1. amorphous Al$_2$O$_3$ with 7.2 OH groups/nm², B atom (in B2H6; bonded to 4 H) of reacted B2H6 (rearranged), coverage 0.90 per nm²: r²SCAN ΔSCF on r²SCAN+rVV10 geometries (remark: its lab check passed, but had no case like this; one small patch, and a learned potential made the glass; the surface is metastable, as it has a lower form; other products may be lower) B 1s BE (vs. E$_{vac}$ of the adsorbate-free surface, one-point calibration to experiment) 193.59 eV
2. bare TiN(100) surface, reaction [C4H9O3P]H* + Ru(EtCp)(dmpd) → [C4H9O3P]Ru(EtCp)* + Hdmpd (Ru(EtCp)(dmpd) = (2,4-dimethylpentadienyl)(ethylcyclopentadienyl)ruthenium) at a full inhibitor layer of butylphosphonic acid (bound by BuPO3H2 → PC4H10O3* + ½ H2; 5.6 per nm²), 1.78 nm² cell: rev-vdW-DF2//r²SCAN+rVV10 (remark: not checked against measurements; from a constrained structure, not a true saddle) transition-state energy referenced to the reactants at infinite separation 8.57 eV
3. the reaction Al(CH3CH(CH2)CH3)F2* → AlF2* + CH3CH(CH2)CH3* on Al-terminated γ-TiAl(110): harmonic transition-state theory on RPBE//rev-vdW-DF2 log10(k$_1$/s⁻¹), forward step, T = 200 °C 6.5, log10(k$_1$/s⁻¹), forward step, T = 300 °C 7.6, log10(k$_1$/s⁻¹), forward step, T = 400 °C 8.4, lg(k$_{rev}$/s⁻¹) at 300 °C, site-normalised, unit coverages 10.6, log10 of the reactive sticking coefficient at 300 °C -0.8
4. Zr-Al compound ZrAl (Cmcm, no. 63), Zr-on-Al antisite: RPBE + dilute-defect thermodynamics (remark: not checked against measurements) apparent defect formation energy at 300 °C, stoichiometric composition 1.21 eV, effective defect formation energy E$_f$,eff from the local Arrhenius slope of concentration at 300 °C, off-stoichiometric with 0.2 at.% excess Al 2.42 eV, effective defect formation energy E$_f$,eff from the local Arrhenius slope of concentration at 300 °C, off-stoichiometric with 0.2 at.% excess Zr 0.00 eV
5. CH$_2$C(CH)O/Cu(111) adsorption system: RPBE//rev-vdW-DF2 (remark: the same calculation in rev-vdW-DF2 missed its lab check) E$_f$ [CH$_4$(g)/H$_2$O(g)/H$_2$(g) reference] 6.36 eV
6. amorphous indium gallium zinc oxide with an atomic ratio of In:Ga:Zn = 1:2:1, O atom (bonded to 1 In and 2 Ga at 1.82 to 2.13 Å), defect-free, quenched sample 2: r²SCAN with semicore states (remark: such values missed their lab check; a learned potential made the glass) oxygen-17 quadrupolar coupling C_Q 4.85 MHz
7. nantokite (copper(I) chloride): RPBE//rev-vdW-DF2 (remark: not checked against measurements; has imaginary modes) enthalpy of formation at 298 K from solid Cu and Cl$_2$ gas at 1 bar (harmonic approximation) -0.327 eV/atom
8. amorphous indium gallium zinc oxide with an atomic ratio of In:Ga:Zn = 3:1:2, metal with a share of the trapped electrons at interstitial H (charge -1; with two electrons trapped on metals): r²SCAN ΔSCF (remark: not checked against measurements; a learned potential made the glass; most sites may ionize in a larger cell; some sites aren't minima in HSE06; some sites include a lasting rearrangement of the glass; most sites are probably less stable than at charge +1) 1σ width of the In 3d core-level shift (CLS) distribution for the 28 sites where that species is In 0.31 eV
9. amorphous Al2O3 between TiN(001) electrodes with 5.2 more O per nm², O atom (bonded to 3 Al at 1.91 to 2.00 Å and 1 Ti at 2.04 Å; 2.0 Å into the amorphous Al2O3 from the electrode's outer plane) in a stack: DFT (r2SCAN) (remark: one small model of the interface; the stack has a lower, rebuilt form) oxygen net charge from Bader partitioning of the ground-state density -1.60 e, number of electrons gained by the core-ionized atom in bands within ~1 eV of E$_F$ 0.00
10. InGaZnO$_4$ with an amorphous structure, 11 non-hydroxyl O atoms (those within 4 Å of the defect) at interstitial H (charge +1; as a hydroxyl; nearest metals Ga at 2.6 Å, In at 2.6 Å, Zn at 2.6 Å, Zn at 2.9 Å and Ga at 3.2 Å): DFT (r2SCAN) (remark: not checked against measurements; a learned potential made the glass; includes a lasting rearrangement of the glass; without the cell's charged background, about 0.2 eV higher per unit of positive charge) mean O 1s ΔBE (initial state, same atoms, defective minus defect-free) -0.31 eV
11. cassiterite (tin dioxide), vacancy–Al complex (V$_{\mathrm{O}}$–Al$_{\mathrm{Sn}}$), charge +2, spin 1/2, about Cs symmetry, nucleus: Sn with 6 O at 2.04 to 2.13 Å, 4.61 Å from the atom with the most spin, mean of 2 alike: hybrid DFT (HSE06) (remark: the isotropic part lacks core polarization) ¹¹⁹Sn isotropic hyperfine parameter 29.6 MHz, axial hyperfine parameter b(¹¹⁹Sn) in A∥ = a + 2b -2.13 MHz
12. Zn-Zr co-doped wurtzite AlN with 8.33% Zn and 8.33% Zr on the cation sites, (0001) film at -1% biaxial strain, one quasi-random Al40Zn4Zr4N48 cell: r²SCAN+rVV10 average QTAIM atomic charge of Al 2.50 e, average QTAIM atomic charge of Zn 1.09 e, average QTAIM atomic charge of Zr 2.28 e, average QTAIM atomic charge of N -2.36 e
13. reaction Ir(CH2CHCHCH2)(Cp)* + O* → Ir(CH2CHCCH2)(Cp)* + OH* on Ir(111): rev-vdW-DF2 (remark: this method puts whole depositions too far uphill) energy change of the surface reaction, each species adsorbed on its own -2.93 eV
14. wurtzite AlN with Mg on 8.33% of the cation sites and O on 8.33% of the anion sites, stress-free, one quasi-random Al44Mg4N44O4 cell, lowest unconstrained path found for polarization reversal in 48 formula units: HSE06 on r²SCAN+rVV10 geometries calculated E$_{gap}$ (at the transition state) 4.85 eV
15. T-phase (P42/nmc) Hf$_{0.5}$Zr$_{0.5}$O$_2$ (001) film with 6 layers of metal ions and vacuum on both sides, indexed on a 3.6 × 3.6 × 5.2 Å cell, Hf and Zr in alternate planes, with 1 H2O taken up on each face per 26 Å² cell: r²SCAN+rVV10 (remark: not checked against measurements; the film left that phase as it relaxed, and what it became depends on the search; sensitive to the arrangement of H; the k-mesh can miss a band edge) ionization energy of the surface with the higher vacuum level 7.10 eV, depth of the valence band maximum below the lower of the two surface vacuum levels 6.90 eV, EA (higher-vacuum-level surface) 2.72 eV, electron affinity relative to the lower of the film's two vacuum levels 2.52 eV, calculated E$_{gap}$ (counting any surface states) 4.38 eV
16. the reaction MoONCl3* → MoONCl2* + Cl* on Mo/N-terminated β-Mo2N(001): rev-vdW-DF2 (remark: this method puts whole depositions too far uphill) energy change of the surface reaction, each species adsorbed on its own -1.40 eV